Computed values

CuAlTeS (I212121); r²SCAN; mean on site force constant (Cu) 54 N/m; mean on site force constant (Al) 161 N/m; mean on site force constant (Te) 151 N/m; mean on site force constant (S) 138 N/m